1. K2PtC2 in P-3m1, -2% biaxial strain in the (0001) plane: DFT-PBE volume 23 Å³ per atom
2. A15 GeMo3: DFT (LDA) volume 15 Å³ per atom